When a neutral vacancy on the Pt sublattice (4-fold site) in PdPt3Ba2Ge4 (No. 115) (30-atom supercell, elemental reference states) is calculated with PET-OMat-S (machine-learned potential), the formation energy is 1.3 eV.